Simulation summary

Crystal & Case & Functional & Remark & Result \\
\hline
hydroxylated m-HfO$_2$($\bar{1}$11) with terminal and bridging OH coverages of 2.3 and 2.3 nm⁻² & C atom (bonded to 3 H and C; one of 2 alike) of intact adsorbed HNEt2, at a coverage of 0.76/nm² & r2SCAN ΔSCF on r2SCAN+rVV10 geometries & its lab check passed, but had no case like this & E$_B$(C 1s) (adsorbate-free surface E$_{vac}$ = 0, calibrated to one experimental line) 289.68 eV \\
β-Si$_3$N$_4$(0001) surface with 6.0 NH$_2$ and 6.0 NH groups per nm² & C atom (in a molecule with no bond to the surface; bonded to O and 3 C; C-O 1.43 Å, C-C 1.52 to 1.53 Å; one of 3 alike) of intact adsorbed Hf(OtBu)4, at a coverage of 0.67/nm² & r2SCAN ΔSCF on r2SCAN+rVV10 geometries & its lab check passed, but had no case like this & E$_B$(C 1s) (adsorbate-free surface E$_{vac}$ = 0, calibrated to one experimental line) 291.08 eV \\
clean ($\bar{1}$11)-oriented monoclinic ZrO$_2$ surface & C atom (bonded to 3 H and C) of intact adsorbed BuSH, at a coverage of 0.75/nm² & HSE06 ΔSCF on r2SCAN+rVV10 geometries & its lab check passed, but had no case like this; at best metastable, as a reacted form is lower & E$_B$(C 1s) (adsorbate-free surface E$_{vac}$ = 0, calibrated to one experimental line) 289.72 eV \\
α-cristobalite SiO2(101) with 4.9 single silanols per nm² & C atom (in C8H24GeO2SbSi2; bonded to 3 H and O; one of 2 alike) of the adsorbed product of the step O-Ge(OMe)3* + Sb(SiMe3)3 → O-Ge(OMe)2(Sb(SiMe3)2)* + SiMe3(OMe) (earlier: Ge(OMe)4 binds at O-H and loses OMe as MeOH), coverage 0.61 per nm² & PBEsol ΔSCF on r2SCAN+rVV10 geometries & its lab check passed, but had no case like this; the product may have lower forms; less sure, as electrons probably drifted into a level that the hole pulls down & E$_B$(C 1s) (adsorbate-free surface E$_{vac}$ = 0, calibrated to one experimental line) 291.83 eV \\
dimerized (100) surface of Si$_{0.5}$Ge$_{0.5}$ with (2×1) periodicity and one chlorine atom adsorbed on each dimer atom & C atom (in CH3; bonded to 3 H, and to Si of the surface) of reacted AlMe3 (split into C2H6AlCl (with Cl from the slab, on Cl) and CH3 (on Si)), at a coverage of 0.82/nm² & HSE06 ΔSCF on r2SCAN+rVV10 geometries & its lab check passed, but had no case like this; one random arrangement of the alloy; other products may be lower & E$_B$(C 1s) (adsorbate-free surface E$_{vac}$ = 0, calibrated to one experimental line) 289.23 eV \\
clean wurtzite ZnO(10$\bar{1}$0) & C atom (in C6H18N3Sn; bonded to 3 H and N; one of 6 alike) of the adsorbed product of the step Sn(NMe2)4 → Sn(NMe2)3* + NMe2*, at a coverage of 0.75/nm² & PBEsol ΔSCF on r2SCAN+rVV10 geometries & its lab check passed, but had no case like this; the product may have lower forms & E$_B$(C 1s) (adsorbate-free surface E$_{vac}$ = 0, calibrated to one experimental line) 291.25 eV \\
bare Mo(110) & C atom (bonded to H and 2 C, and to Mo of the surface; C-C 1.49 Å, C-surface Mo 2.09 Å; one of 2 alike) of intact adsorbed Mo(C6H6)2, coverage 0.89 per nm² & PBEsol ΔSCF on r2SCAN+rVV10 geometries & its lab check passed, but had no case like this; partly dissociated, with a bond stretched by over 18% & C 1s core-level binding energy (CLBE, Fermi-level reference, aligned to one measured peak) 283.96 eV \\
clean (100) facet of the cubic polymorph of TaN (distorted structure) & C atom (bonded to 3 H and C; one of 4 alike) of intact adsorbed Hf(NEtMe)4, at a coverage of 0.65/nm² & r2SCAN ΔSCF on r2SCAN+rVV10 geometries & its lab check passed, but had no case like this; the thin slab distorts; the surface is metastable, as it has a lower form; the slab is probably too thin, so it may be 0.4 eV off; the hole is probably overscreened in this small cell; a charge-transfer final state, so the main line may lie higher & C 1s core-level binding energy (CLBE, Fermi-level reference, aligned to one measured peak) 286.55 eV \\